First-principles data

formula	system	method	remark	result
gas-phase reaction Sc(OEt)3 → ScH(OEt)2 + MeCHO	-	ωB97M(2)//PBE0-D3(BJ)	not checked against measurements; the saddle lies below the separated products	one-step enthalpic barrier at 298 K 147.9 kJ mol⁻¹
gas-phase reaction CoCp(CO)2 + C6H5OH → Co(OC6H5)(CO)2 + CpH	second reactant: a molecular model of a phenolic hydroxyl; surface modeled: an oxidised carbon mask, or a resist	PBE0-D3(BJ)//ωB97X-D3(BJ)	not checked against measurements; part of the path wasn't followed, so the barrier may be higher	enthalpy of activation at 298 K (singlet pathway, from separated reactants) 130.2 kJ mol⁻¹
gas-phase reaction W(OEt)6 → WH(OEt)5 + MeCHO	-	r²SCAN-D4//PBE0-D3(BJ)	not checked against measurements	one-step enthalpic barrier at 298 K 211.5 kJ mol⁻¹
the gas-phase reaction MoOCl4 + Si(OH)(OSiH3)3 → Mo(OSi(OSiH3)3)(OH)Cl4	second reactant: a molecular model of a lone silanol; surface modeled: silica	r²SCAN-D4//ωB97X-D3(BJ) (ωB97X-V for some structures)	not checked against measurements	enthalpy of activation at 298 K (singlet pathway, from separated reactants) 65.1 kJ mol⁻¹